Simulation summary

1. ilmenite-type MnNiO3 (R-3), neutral O vacancy, 40-atom cell: GGA-PBEsol mean radial displacement of the defect's first coordination shell (positive outward) -0.003 Å, maximum host-atom displacement Δr_max 0.073 Å